Simulation summary

formula, symmetry, case, functional, remark, Fermi contact hyperfine parameter a of ¹¹⁵In [MHz], ¹¹⁵In anisotropic HF coupling A_aniso (A∥ = A_iso + 2A_aniso) [MHz]
bixbyite In2O3, Ia-3, "Hg on In's site, charge 0, spin 1/2, on the In site with 6 O at a mean 2.19 Å, about C2 symmetry, nucleus: In with 6 O at 2.14 to 2.23 Å, 4.35 Å from the atom with the most spin, mean of 2 alike", HSE, the isotropic part lacks core polarization, -29.9, -0.48